DFT results

## C on O's site with added F near the interface of amorphous HfO2 on amorphous InGaZnO4, 0.9 Å into the amorphous InGaZnO4 from interface 1
hybrid DFT (HSE06) results
remark: one site in one model; includes a wider rearrangement of the stack; its depth differs with its charge; an unsure charge correction; not checked against measurements
binding energy (positive if bound) relative to interstitial F 5.0 Å into the amorphous InGaZnO4, Fermi level at the VBM of amorphous InGaZnO4: 2.64 eV
binding energy (positive if bound) relative to interstitial F 5.0 Å into the amorphous InGaZnO4, Fermi level at mid-gap of amorphous InGaZnO4: 2.64 eV